DFT results

substrate-free ZrO2 film with a thickness of 8 cation layers, cut parallel to the (101) plane of the polar Pca21 crystal, polar axis [001], adsorbed species: NH2⁻ (positive face) and H⁺ (negative face), 1 each per 37 Å²; r2SCAN+rVV10 (remark: not checked against measurements; sensitive to the arrangement of H; the k-mesh can miss a band edge); ionization energy I at the face with positive polarization charge: 6.13 eV; IP on the negative side of the polarization: 5.95 eV; EA of the positively polarized surface: 2.21 eV; χ (P⁻ surface): 2.03 eV; calculated bandgap (counting any surface states): 3.93 eV
free-standing HfO2 slab (parent phase: monoclinic P21/c, orientation: (-111), cation layers: 5), uncapped, biaxial strain: -3%; one-shot HSE06 on r2SCAN+rVV10 orbitals and geometries (remark: this method missed its lab check; the k-mesh can miss a band edge); IP (bulk VBM, average of both sides): 8.40 eV
substrate-free Hf0.5Zr0.5O2 film with a thickness of 8 cation layers, cut parallel to the (011) plane of the polar Pca21 crystal, polarization along the c axis, alternating Hf/Zr layers, per 37 Å² surface cell: 1 adsorbed H2O per side, 1 H⁺ moved from the positive to the negative side; one-shot HSE06 on r2SCAN+rVV10 orbitals and geometries (remark: this method missed its lab check; sensitive to the arrangement of H; the k-mesh can miss a band edge); bulk-referenced IP on the positive side of the polarization: 8.15 eV; depth of the bulk valence band maximum below the vacuum level of the negative polar face: 7.89 eV